r2SCAN+rVV10 with HSE06 band edges gives a film of Sc2Se3(001) (Fddd) on Y2SiO5(20-1) (C2/c) a barrier height for holes going from Sc2Se3 to Y2SiO5 of 3.12 eV and a barrier height for electrons going from Y2SiO5 to Sc2Se3 of -2.19 eV.

dielectric-dependent PBE0 predicts that 4H-SiC covered by amorphous Nb0.8Zr0.2O2.4 (remark: a learned potential made the glass) has a calculated Eg (insulator) of 5.12 eV.

r2SCAN+rVV10 gives PdTe2(0001) (P-3m1) grown on BaZnO2(0001) (P3121), lattice match 2 (remark: this method failed a lab check: work of separation) an interfacial work of separation of 0.799 J/m².

r2SCAN+rVV10 predicts that HfS2 on MoTe2 has a binding energy Eb of 15.7 meV/Å², an interlayer distance d of 3.59 Å and an interface dipole of 0.157 eV.

r2SCAN+rVV10 predicts that Nb2GaC(0001) (P63/mmc) grown on Ca5P3O12F(0001) (P63/m) (remark: this method failed a lab check: work of separation) has an interfacial work of separation of 0.791 J/m².

r2SCAN+rVV10 with HSE06 band edges predicts that a film of Bi2O2Te(101) (I4/mmm) on TiO2(110) (P42/mnm) has a barrier height for holes going from Bi2O2Te to TiO2 of 2.98 eV and a barrier height for electrons going from TiO2 to Bi2O2Te of -0.191 eV.

r2SCAN+rVV10 predicts that rock-salt YBi (Fm-3m) has a ΔEf of -1.1 eV/atom. Experimentally, it has a formation enthalpy of -44 kcal/mol (NaCl type).

r2SCAN+rVV10 with HSE06 band edges predicts that a film of Er2O2Se(01-11) (P-3m1) on AgScSe2(10-12) (P-3m1), lattice match 4 (remark: 4f levels left out) has a barrier height for holes going from Er2O2Se to AgScSe2 of -0.769 eV and a barrier height for electrons going from AgScSe2 to Er2O2Se of 0.855 eV.

r2SCAN+rVV10 with HSE06 band edges gives a film of Rb2PtCl6(111) (Fm-3m) on Rb2SnCl6(111) (Fm-3m) a barrier height for holes going from Rb2PtCl6 to Rb2SnCl6 of 0.326 eV and a barrier height for electrons going from Rb2SnCl6 to Rb2PtCl6 of -0.434 eV.

r2SCAN+rVV10 with HSE06 band edges gives the NiMnSb(100) (F-43m)/InN(11-20) (P63mc) contact, lattice match 3 (remark: this method failed a lab check: a barrier's change between two metals on one substrate) a Schottky barrier height for electrons of -0.563 eV and a Schottky barrier height for holes of 1.25 eV.

r2SCAN+rVV10 with HSE06 band edges predicts that Pm-3m YZn(110) on Pnma SrCO3(001), fit 4 (remark: this method failed a lab check: a barrier's change between two metals on one substrate) has a Schottky barrier height for electrons of 0.824 eV and a Schottky barrier height for holes of 5.58 eV.

r2SCAN+rVV10 with HSE06 band edges predicts that the Cr(110) (Im-3m)/ZnSe(110) (F-43m) contact (remark: this method failed a lab check: a barrier's change between two metals on one substrate) has a Schottky barrier height for electrons of -0.0162 eV and a Schottky barrier height for holes of 2.36 eV. As measured, Cr on ZnSe has a Schottky barrier for electrons of 1.26 eV (Cr/Au contact, vapour-phase-grown ZnSe).